| formula | symmetry | method | result |
|---|---|---|---|
| YSb₃S₆ | P2₁/m | r²SCAN's bands fitted to HSE06's (with spin-orbit coupling) | band gap of the bands used, in HSE06 with spin-orbit coupling 1.49 eV |
| ZrNi3Ge2 | C2/m | r²SCAN+rVV10 | theoretical band gap 0.0 eV |